r2SCAN gives Si: the Si(001) surface with 1 Ge, 1 P and 3 H added, structure 824159 an energy from the start of -2.97 eV.
r2SCAN gives H|Si2|H at −1% strain with 20×10¹² holes per cm² a Stark shift of the gap of -6 meV, a gate voltage of -1.92 V and a capacitance-equivalent thickness of 1.70 nm.
VASP (HSE06 single points, Freysoldt) predicts that threefold F beside Sn in polar HfO2 at Δμ(O) = −2 eV has an optical depth of the first electron of 3.14 eV and a binding energy of -0.149 eV.
Our DFT code (PBEsol) gives In2O3: In2O3 with 1 Ga, 1 O and 1 H added, and 1 In removed, in charge state +1, structure 25d553 an energy from the start of -0.39 eV.
PBE gives the Sr-Pt-In compound Sr2Pt2In [No. 71] a magnetic moment of 0.0 μB/atom.
r2SCAN predicts that β-magnesium pyrophosphate [No. 12] has a theoretical band gap of 6.3 eV.
NEVPT2 gives Zn3(AsO4)2 (zinc arsenate) [No. 14] an energy of Ni²⁺'s ³T2 band of 0.88 eV, an energy of Ni²⁺'s ³T1(F) band of 1.54 eV and an energy of Ni²⁺'s ³T1(P) band of 3.19 eV.
band alignment in G0W0 (on r2SCAN's bands) predicts that the (001) surface of Li2PbCl6 [C2/m] has an ionisation energy by G0W0 of 9.80 eV and an electron affinity by G0W0 at the most stable face of 5.86 eV.
r2SCAN+rVV10 gives Yb4Sb2O [I4/mmm] a magnetic moment of 0.0 μB/atom.
r2SCAN+rVV10 gives MnIBr [P2/m] a volume of 30 Å³/atom.
r2SCAN with independent particles and HSE06's gap, at long wavelengths gives double perovskite strontium aluminum niobate (gap: HSE06, wavelength: 589, thickness: 500) a long-wave refractive index by independent particles of 2.04 and a long-wave birefringence by independent particles of 0.000.
HSE (25% exact exchange in Si, 33% in Ge) defect energies in mass action gives germanium grown at 750 °C with gallium and tin doping concentrations of 10^20.41 and 10^20 cm⁻³ (remark: an upper limit) a log10 of the compensating charge per cm³ of 12.
r2SCAN+rVV10 gives β-NaFeO2-type lithium gallium selenide a formation energy of -1.0 eV/atom.
r2SCAN+rVV10 predicts that AgK2SbCl6 [No. 14] has a density of 3.19 g/cm³, an energy above competing phases of 11 meV/atom and a cohesive energy of 3.08 eV/atom.
r2SCAN gives Si3BC3P [P3m1] a density of 3.15 g/cm³ and a cohesive energy of 6.07 eV/atom.
HSE06 predicts that ZnPtV2O8 (zinc platinum vanadium oxide) [No. 51] has a theoretical least direct gap of 2.54 eV.